DFT results

Within ωB97X-D3(BJ), gaseous PdMe2(PMe3)⁻ (doublet, anion of: dimethyl(trimethylphosphine)palladium) is found to have a max Hirshfeld ρ_spin on one CH₃ ligand of 0.22 and a spin population on PMe₃ (Hirshfeld) of 0.16.